DFT results

Calculations on Al replacing Sn (AlSn) (next to 3 S and 3 Te) in monoclinic Pb$_3$S$_2$Sn$_2$Te$_3$ (Cm, #8) (1 in 6) with DFT (PBEsol) yield a lattice constant a of 7.537 Å, a lattice constant b of 4.346 Å, a lattice constant c of 17.77 Å, a mean distance from the doped site to its 6 nearest neighbours of 2.709 Å and a change in volume per atom of -1.442 %. With r2SCAN meta-GGA, we obtain for Al replacing Ge (AlGe) (site 6 of 8) in triclinic Ge$_8$Si$_3$Sn (P1, #1) (1 in 16) a lattice constant a of 4.010 Å, a lattice constant b of 6.990 Å, a lattice constant c of 10.68 Å, a mean distance from the doped site to its 4 nearest neighbours of 2.450 Å and a change in volume per atom of 0.550 %. Calculations on orthorhombic MoNi$_6$Sc (Pmm2, #25) with r2SCAN meta-GGA yield a lattice constant a of 4.139 Å, a lattice constant b of 5.101 Å and a lattice constant c of 4.533 Å. Calculations on Mn substituting for V (14-fold site) in V8W (I4/mmm) (1 in 24) with r2SCAN meta-GGA yield a lattice constant a of 8.986 Å, a lattice constant c of 2.992 Å, a mean distance from the doped site to its 14 nearest neighbours of 2.733 Å and a change in volume per atom of -0.907 %. Calculations on Br replacing Te (BrTe) in tetragonal ordered ZnSe$_{0.5}$Te$_{0.5}$ (I-42d, #122) (1 in 8) with r2SCAN meta-GGA yield a lattice constant a of 5.913 Å, a lattice constant c of 11.77 Å, a mean distance from the doped site to its 4 nearest neighbours of 2.713 Å and a change in volume per atom of 0.775 %. With r2SCAN meta-GGA, we obtain for tetragonal AgZnZr$_4$ (P4/mmm, #123) a lattice constant a of 3.278 Å and a lattice constant c of 11.63 Å. Calculations on Zr replacing Ti (ZrTi) (8-fold site) in hexagonal OSi$_3$Ti$_5$ (P6$_3$/mcm, #193) (3.33% Zr) with r2SCAN meta-GGA yield a lattice constant a of 7.425 Å, a lattice constant c of 5.149 Å, a mean distance from the doped site to its 8 nearest neighbours of 2.655 Å and a change in volume per atom of 1.010 %. With r²SCAN+rVV10, we obtain for a Ge substitutional (GeSe) in trigonal selenium (P3$_1$21, #152) (3.7% Ge) a lattice constant a of 4.234 Å, a lattice constant c of 5.036 Å, a mean distance from the doped site to its 2 nearest neighbours of 2.479 Å and a change in volume per atom of -2.852 %. With r2SCAN meta-GGA, we obtain for orthorhombic Ca$_2$O$_4$Pt (Pbam, #55) a lattice constant a of 5.756 Å, a lattice constant b of 9.505 Å, a lattice constant c of 3.237 Å, a density of 6.361 g/cm³, a mean distance to the nearest neighbour of 2.126 Å and a mean distance from Pt to its 6 nearest neighbours of 2.066 Å. With r2SCAN meta-GGA, we obtain for Sn replacing Au (SnAu) in A15 AuTa$_3$ (Pm-3n, #223) (1 in 16) a lattice constant a of 5.214 Å, a mean distance from the doped site to its 12 nearest neighbours of 2.894 Å and a change in volume per atom of 0.289 %. With r2SCAN meta-GGA, we obtain for Cd replacing Sc (CdSc) (site 2 of 5) in tetragonal Mg$_3$Sc$_{12}$Zr (P4/mmm, #123) (1 in 24) a lattice constant a of 4.606 Å, a lattice constant c of 18.16 Å, a mean distance from the doped site to its 12 nearest neighbours of 3.187 Å and a change in volume per atom of -0.895 %. With r2SCAN meta-GGA, we obtain for triclinic GeNi$_2$Si$_5$Zr$_6$ (P1, #1) (far pair) a lattice constant a of 5.305 Å, a lattice constant b of 7.610 Å, a lattice constant c of 12.37 Å and a shortest distance between the two Ge atoms of 4.351 Å.